Computed values

BaLaO2I (space group P21/m) by r2SCAN+rVV10 => electron DOS effective mass 0.46 m0, effective density of states in the conduction band at 300 K 7.7e+18 per cm³, energy distance from the lowest conduction band to the next 0.49 eV, hole effective mass mh* 3.0 m0, hole density-of-states effective mass 6.8 m0, effective density of states in the valence band at 300 K 4.5e+20 per cm³
monoclinic LaPt3Al6 (space group #11) by r²SCAN => La 5d electron count per atom (filled states) 2.2, centre of gravity of the occupied La 5d states with respect to the Fermi energy -2.13 eV, La 4f electron count per atom (filled states) 0.1, centre of gravity of the occupied La 4f states with respect to the Fermi energy -1.75 eV, Pt 5d electron count per atom (filled states) 9.0, centre of gravity of the occupied Pt 5d states with respect to the Fermi energy -4.18 eV
La3SbP (space group Pnma) by r2SCAN+rVV10 => PDOS(EF) of lanthanum 5d orbitals per eV per atom of La 0.68, PDOS(EF) of lanthanum 4f orbitals per eV per atom of La 0.071, PDOS(EF) of antimony 5s orbitals per eV per atom of Sb 0.005, PDOS(EF) of antimony 5p orbitals per eV per atom of Sb 0.059, PDOS(EF) of phosphorus 3p orbitals per eV per atom of P 0.068
Sr2Rh (space group Fm-3m) by r²SCAN => avg. Bader vol. (Sr) 23.7 Å³, avg. Bader vol. (Rh) 49.3 Å³